RPBE//rev-vdW-DF2 gives *HCOOH → *CHOH + *O on (CH$_{3}$)$_{3}$CN*-precovered Mo(321), 3.0 (CH$_{3}$)$_{3}$CN* nm⁻² (in-plane cell area 1.67 nm²) (remark: the layer rearranges into a lower form than its reference; the layer has a lower arrangement that the search missed; counts from the reactant's rearranged layer; the search may have missed a lower arrangement of the layer) an E$_{a}$ from the adsorbed reactant of 0.75 eV and a reverse reaction barrier with respect to separately adsorbed products of 1.95 eV. RPBE//rev-vdW-DF2 predicts that the reaction Cu(dmap)2* → Cu(CH3N(CH3)CH2C(CH3)O)(dmap)* + H* on Al/Cu-terminated θ-CuAl2(101) (dmap: 1-dimethylamino-2-propoxide) (remark: a bond is so stretched that an adsorbate may be little more than its pieces; the barrier may be far too high, as the path may not begin at the reactant's lowest pose; it probably has a faster way to split) has an E$_{a}$ from the adsorbed reactant of 1.54 eV. r2SCAN+rVV10//rev-vdW-DF2 predicts that the reaction SiH3N(CH3)2* → N(CH3)2* + SiH3* on Si-terminated TaSi2(10-12) precovered with 3.9 N(CH3)2 per nm² (in-plane cell area 1.53 nm²) (remark: the same calculation in rev-vdW-DF2 missed its lab check on clean surfaces' barriers; an adsorbed state may be short-lived; it may split as it lands; the barrier may be far too high, as the path may not begin at the reactant's lowest pose; the layer rearranges into a higher form than its reference, and a lower one may exist; a lower path, on which other bonds change too, may exist) has an E$_{a}$ from the adsorbed reactant of 1.17 eV. optB88-vdW//rev-vdW-DF2 gives the reaction HCOOH* → HCOO* + H* on Ru(10-15) precovered with 1.8 acac per nm² (1.69 nm² cell, acac: acetylacetonate) (remark: the same calculation in rev-vdW-DF2 missed its lab check on clean surfaces' barriers; the barrier may be far too high, as the path may not begin at the reactant's lowest pose) an E$_{a}$ from the adsorbed reactant of 0.44 eV and a reverse reaction barrier with respect to separately adsorbed products of 1.63 eV.